Crystal; Symmetry; Method; Remark; Theoretical energy gap [eV]
Ce5ThN6; C2/m; DFT-HSE06; -; 0.00
Ta2ScYGe2; P4mm, tetragonal; DFT-r2SCAN; -; 0.00
PuBrF2; Cmcm, orthorhombic; DFT-HSE06; -; 3.35
OsAg3Br2Cl6; C2/m, monoclinic; DFT-HSE06; -; 0.49
UHo2O6; Immm, orthorhombic; DFT-HSE06; 4f levels left out; 3.05
ZrRb2H6; Ama2, orthorhombic; DFT-r2SCAN; -; 3.42
TaMn2Te3; P21/m, monoclinic; DFT-HSE06; -; 0.00
Sn2InTlBr6; R3, rhombohedral; DFT-HSE06; -; 3.30
NaAgV2O4F4; P2/c; DFT-HSE06; -; 3.11
SnCuDy3S7; P63, hexagonal; DFT-HSE06; 4f levels left out; 2.53
C18H30N4O8S2; P-1; DFT-HSE06; -; 4.24
NiTaS3; P21/m, monoclinic; DFT-HSE06; -; 0.00
FeCsSbF6; P1, triclinic; DFT-HSE06; -; 4.07
MnFr4Sb2Cl12; R-3m, rhombohedral; r²SCAN+U+rVV10; -; 2.81
VPaKO5; C2/c, monoclinic; DFT-HSE06; -; 2.29
GdSiI; P-3m1, trigonal; DFT-HSE06; -; 0.00
ScZr9Al2; P4/mmm; DFT-r2SCAN; -; 0.00
RuCaLi2F8; Cmmm, orthorhombic; DFT-HSE06; -; 2.99
ZnNa3F6; P21/c, monoclinic; DFT-HSE06; -; 1.25
CrCu2Tl3F9; C2/m, monoclinic; DFT-HSE06; -; 0.00
CrBrF6; P21, monoclinic; DFT-HSE06; -; 4.90
CdK2Br2F2; I4/mmm, tetragonal; DFT-HSE06; -; 4.70
LaRb3Br6; P21/c, monoclinic; DFT-HSE06; -; 5.83
AlNaFr2F6; R-3m, rhombohedral; DFT-HSE06; -; 8.40